DFT results

With r2SCAN, we obtain for Pd2Pt3 [#139] a second-order elastic constant C11 of 343 GPa, a second-order elastic constant C12 of 157 GPa, a second-order elastic constant C13 of 198 GPa, a second-order elastic constant C33 of 279 GPa, a second-order elastic constant C44 of 76.8 GPa and a second-order elastic constant C66 of 40.5 GPa.